Simulation summary

compound	method	remark	energy relative to the free gas (dissociated and chemisorbed) [eV]
one O2 molecule on free-standing graphene with a divacancy	RPBE-D3(0) on r²SCAN+rVV10 geometries	r2SCAN+rVV10 missed its lab check on the few such cases measured; bonds of the sheet break open; one such state, which may not be the lowest	-6.98